Simulation summary

[LAK ΔSCF on r2SCAN geometries] InGaZnO4 in a low-density amorphous state at 5.53 g/cm³, In atom (neighbours O at 2.01, 2.01, 2.03, 2.23 and 2.27 Å; nearest metal In at 3.08 Å), defect-free, quenched sample 5 (remark: not checked against measurements; a learned potential made the glass): E_B(In 3d) − ⟨E_B(In 3d, defect-free film)⟩ = -0.14 eV